DFT results

[rev-vdW-DF2] CH2NH2(a) → CHNH2(a) + H(a) on the Si-terminated (111) face of TiSi2, Strukturbericht C54: C-H distance in the transition state (breaking bond) = 1.65 Å, magnitude of the transition state's imaginary frequency (rigid slab) = 911 cm-1, net Bader charge on the adsorbate in the transition state = -1.06 e, zero-point correction to the forward barrier = -0.17 eV
[rev-vdW-DF2] H-transfer step from adsorbed CHCHCHCHC to the Ru(10-15) surface, CHCHCHCHC* → CCHCHCHC* + H*: C-H distance in the transition state (breaking bond) = 1.50 Å, magnitude of the transition state's imaginary frequency (rigid slab) = 694 cm-1, net Bader charge on the adsorbate in the transition state = -1.17 e
[rev-vdW-DF2] H-transfer step from adsorbed CH3CH2OH to the Mo(110) surface, CH3CH2OH* → CH2CH2OH* + H*: C-H distance in the transition state (breaking bond) = 1.54 Å, magnitude of the transition state's imaginary frequency (rigid slab) = 1004 cm-1, net Bader charge on the adsorbate in the transition state = -0.48 e, zero-point correction to the forward barrier = -0.19 eV
[rev-vdW-DF2] surface reaction CH3C(CH2)CH3_ads → CH3C(CH2)CH2_ads + H_ads on NiAl(110), Al/Ni termination: C-H distance in the transition state (breaking bond) = 1.93 Å, magnitude of the transition state's imaginary frequency (rigid slab) = 131 cm-1, net Bader charge on the adsorbate in the transition state = -0.58 e, zero-point correction to the forward barrier = -0.18 eV